First-principles data

amorphous SiO2 with 4.1 OH/nm², reaction Mo(CO)6 → Mo(CO)5* + CO at a full inhibitor layer of 1,2,4-triazole (bound by triazole + OH* → C2H2N3* + H2O; 3.4 per nm²), in-plane cell area 1.45 nm², pressure of the gas 10 Pa | transition-state theory on rev-vdW-DF2//r2SCAN+rVV10 (remark: not checked against measurements; one patch of a glass that a learned potential made; the slab has a lower form; with estimated vibrations) | log10 k_fwd (k_fwd in s⁻¹, adsorbed reactant) at 250 °C -5.2
Ca2Cu6P5 (No. 139), r2SCAN lattice parameters and atomic positions | LAK | a-axis ρ₀λ figure of merit in the constant-mean-free-path approximation 28.7 ×10⁻¹⁶ Ω m² | ρ₀λ product along c (constant mean free path approximation) 55.1 ×10⁻¹⁶ Ω m² | constant-mean-free-path ρλ (harmonic mean over the three principal axes) 34.1 ×10⁻¹⁶ Ω m²
low-density amorphous InGaZnO4 (5.24 g/cm³), Ga atom (bonded to 4 O; 2.47 Å from the defect) at interstitial H (charge +1; as a hydroxyl; nearest metals Ga at 2.5 Å, Ga at 2.6 Å, Zn at 2.6 Å, In at 2.7 Å and Ga at 2.9 Å) | r2SCAN meta-GGA (remark: not checked against measurements; a learned potential made the glass; without the cell's charged background, about 0.2 eV higher per unit of positive charge; with the core hole its sign may differ) | Ga 1s binding energy shift in the initial-state approximation, relative to the Ga mean in the pristine film 0.28 eV | initial-state contribution to the Ga 1s binding energy shift, referenced to the same atom with no defect present 0.19 eV
Heusler MgNi2Sn, r2SCAN lattice parameters and atomic positions | HSE06 hybrid DFT | product of bulk resistivity and electron mean free path, ρ₀λ, for constant mean free path 8.19 ×10⁻¹⁶ Ω m²